Within DFT (r2SCAN), orthorhombic As15 Ba7 Ge1 K1 Ni9 Ru3 Zn4 (Pmm2) is found to have a net magnetic moment μ of 0.02 Bohr magnetons per atom.

Within r²SCAN+U+rVV10, tetragonal Mo2 O6 W1 (P4_2/mnm) is found to have a K_0 of 225 GPa.

Ca7Mg2Sb2Te6 (P-3m1) was studied in hybrid DFT (HSE06), where its computed electronic band gap equals 1.74 eV.

hexagonal Al6 O12 Pt5 (P-62m) was studied in DFT (r2SCAN), where its computed electronic band gap equals 0.00 eV.

Within DFT-PBEsol, a (013)-oriented surface of orthorhombic B15 Cr16 Si1 (Amm2) (treated as non-magnetic) is found to have a surface energy per unit area of 3.34 J/m2.

Within DFT (r2SCAN), trigonal Ca1 O7 Te2 (P3_121) is found to have an atomic volume of 13.2 Å³/atom.

Within hybrid DFT (HSE06), monoclinic Li23 Nb8 O32 (Cm) is found to have a computed electronic band gap of 0.96 eV.

A (001)-oriented surface of tetragonal Be3 Ir4 Zn1 (P4/mmm) was studied in RPBE, where its energy of hydrogen adsorption with the revised Perdew–Burke–Ernzerhof (RPBE) functional equals -0.47 eV, its OH adsorption energy (RPBE) equals -0.20 eV and its RPBE adsorption energy of H relative to that of OH equals -0.27 eV.

A (10-11)-oriented surface of rhombohedral Ge2 Y3 (R-3) was studied in DFT-PBEsol, where its surface energy per unit area equals 1.16 J/m2.

orthorhombic Al2 O5 Sr2 (Ima2) was studied in hybrid DFT (HSE06), where its heat of formation equals -3.03 eV per atom.

Within r²SCAN, against HSE06's band edges, O vacancy in Li4SiO4 (Cmcm) is found to have an E_C − E_D of the O vacancy of 4.07 eV and a distance of the deepest charge transition level from the closer band edge of 3.28 eV.

Within DFT (r2SCAN), hexagonal Au1 Ga1 O5 Sc2 (P-6m2) is found to have a net magnetic moment μ of 0.00 Bohr magnetons per atom.